compound	space group	system	theory	remark	result	observed
gaseous MoOCl2	-	10 Pa in 100 Pa of N2	unimolecular rate theory on PBE0-D3(BJ)	the same calculation in ωB97M-V missed its lab check on main-group rates	lg(k_upper / s⁻¹) at 100 °C, one-step unimolecular decomposition, sum over channels -45.4; lg(k_upper / s⁻¹) at 200 °C, one-step unimolecular decomposition, sum over channels -33.1; lg(k_upper / s⁻¹) at 300 °C, one-step unimolecular decomposition, sum over channels -25.2; lg(k_upper / s⁻¹) at 400 °C, one-step unimolecular decomposition, sum over channels -19.7	-
the aqueous equilibrium [Sb(OH)3] + H4SiO4 ⇌ [Sb(H3SiO4)(OH)2(H2O)]	-	ligand, in any protonation state: silicate	ωB97M-V/SMD//B3LYP-D4 with 12 explicit outer waters	not checked against measurements, and ωB97M-V/SMD's mean absolute error on binding constants is 1.8 log units	log K value for the reaction at 25 °C -0.6; ΔG°_rxn(25 °C) 3.6 kJ mol⁻¹	-
the gas-phase reaction ZrI2 → ZrI + I	-	-	PBE0-D3(BJ)	not checked against measurements; a ground state's spin is unsure; spin-orbit coupling is treated only roughly	bond dissociation enthalpy at 298 K 367.2 kJ mol⁻¹; entropy of reaction, ΔS_rxn (T = 298 K, P = 1 bar) 108 J/(mol K)	-
gas-phase reaction between RhH(CO)₄ and atomic H yielding Rh(CO)₄ and H₂ by abstraction	-	-	CCSD(T)//ωB97X-D3(BJ)	the same calculation in ωB97M-V missed its lab check on transition metals' reaction enthalpies	enthalpy of reaction at 298 K -142.1 kJ mol⁻¹	-
amorphous HfO₂ film on a monolayer of MoS₂	-	O atom (bonded to 5 Hf at 2.13 to 2.79 Å; 2.3 Å from the defect's centre; 6.1 Å into the amorphous HfO2 from the interface) at an O vacancy (charge +2; 6.1 Å into the amorphous HfO2 from the interface) in a stack	HSE06 on HSE06+D3(BJ) geometries	one small model of the interface; includes a wider rearrangement of the stack	ground-state IAO charge of O -0.83 e	-
the reaction 4/3 RuAl(s) + RuCl4(g) → 4/3 AlCl3(s) + 7/3 Ru(s)	-	-	r²SCAN+rVV10//rev-vdW-DF2	this method missed its lab check, putting depositions too far uphill	ΔE_el for the reaction -6.05 eV; Gibbs reaction energy at 200 °C, all gases at 1 bar each -4.88 eV; Gibbs reaction energy at 300 °C, all gases at 1 bar each -4.65 eV; Gibbs reaction energy at 400 °C, all gases at 1 bar each -4.42 eV	-
gas-phase dissociative ionization e⁻ + Sb(NMe2) → Sb⁺ + NMe2 + 2 e⁻	-	-	CCSD(T)//ωB97X-D3(BJ)	not checked against measurements; a ground state's spin is unsure; an atom's spin-orbit lowering may be too small	thermochemical threshold E_th(0 K) 10.50 eV	-
clean TiN(100) surface	-	ordered monolayer of the thiol C11H24OS (R-SH → RS* + ½ H2, R = 11-hydroxyundecyl)	optB88-vdW on rev-vdW-DF2 geometries	not checked against measurements; a small difference, which magnifies errors	incremental reaction energy per added molecule (3.20 → 3.74 nm⁻², negative if exothermic) -2.5 eV; incremental reaction energy per added molecule (3.74 → 4.48 nm⁻², negative if exothermic) -3.0 eV	-
gaseous RuO2F2	-	name: difluorodioxoruthenium	r²SCAN-D4//ωB97X-D3(BJ)	not checked against measurements	VIE 10.66 eV; adiabatic ionization potential 10.48 eV; vertical electron affinity EA_v 2.53 eV; adiabatic electron affinity EA_ad 3.20 eV; VDE of the anion 3.28 eV	-
VN (vanadium mononitride)	P6̄m2, no. 187	-	RPBE on r²SCAN geometries	-	ΔH_f -0.97 eV/atom	VN (cubic, Fm-3m): formation enthalpy -217 kJ/mol
gas-phase reaction SeMeBr → SeMe + Br	-	-	a collision-limit estimate on r²SCAN-D4//PBE0-D3(BJ)	not checked against measurements	log10 of the upper limit to the high-pressure-limit rate constant (s⁻¹) at 200 °C -8.2; log10 of the upper limit to the high-pressure-limit rate constant (s⁻¹) at 300 °C -4.0; log10 of the upper limit to the high-pressure-limit rate constant (s⁻¹) at 400 °C -1.1	-
amorphous indium gallium oxide with an atomic In:Ga ratio of 1:2	-	In atom (bonded to 6 O at 2.13 to 2.28 Å), defect-free, quenched sample 1	HSE06 on r²SCAN geometries	such values missed their lab check, which had only other elements; a learned potential made the glass	C_Q (e²qQ/h) of ¹¹⁵In 104 MHz	-
Cl-adsorbed Cu(100) (θ = 3.9 Cl/nm², initially adsorbate-free surface)	-	reaction 1/2 Cl2(g) → Cl(surface), 1.01 nm² cell	rev-vdW-DF2//r²SCAN+rVV10	r2SCAN+rVV10 missed its lab check	mean reaction energy between zero coverage and this coverage -2.10 eV; coverage-averaged reaction energy, 1.0 nm⁻² → this coverage -2.11 eV	-
isolated neutral Fe–Xe atom pair	-	lowest electronic state found, classical scattering by the repulsive part of the potential, by centre-of-mass energy	scalar-relativistic r²SCAN	not checked against measurements	transport cross section at 100 eV 4.50 Å²; transport cross section at 300 eV 2.80 Å²; transport cross section at 1000 eV 1.52 Å²; transport cross section at 3000 eV 0.799 Å²	-
gaseous SiF2(NHtBu)	-	name: (tert-butylamido)difluorosilicon	ωB97M-V//ωB97X-D3(BJ)	not checked against measurements	VIE 8.19 eV; adiabatic ionization potential 6.92 eV; vertical electron affinity EA_v 0.96 eV; adiabatic electron affinity EA_ad 1.86 eV; VDE of the anion 2.64 eV	-
amorphous TiO₂ with 4.1 OH/nm²	-	reaction C5H7O2* + H2O → Hacac + OH* at a full inhibitor layer of acetylacetone (enol) (bound by Hacac + OH* → C5H7O2* + H2O; 2.0 per nm²), 1.46 nm² cell	HSE06-D3(BJ)//r²SCAN+rVV10	r2SCAN+rVV10 missed its lab check on layers' densities and losses; one patch of a glass that a learned potential made	activation barrier from the adsorbed state 0.70 eV; ΔE‡ relative to the separated reactants 0.05 eV; ΔE, separated reactants → adsorbed products -0.03 eV; reaction energy between isolated reactants and isolated products 0.85 eV; byproduct desorption energy, E_des 0.88 eV	-